DFT results

BEEF-vdW gives La3Pt4Zn2Cd2 in Imm2 (remark: doubtful: it includes the strain energy of another functional's geometry) a formation energy referenced to the Immm phases of La3Pt4Zn4 and La3Pt4Cd4 of 11.92 meV/atom.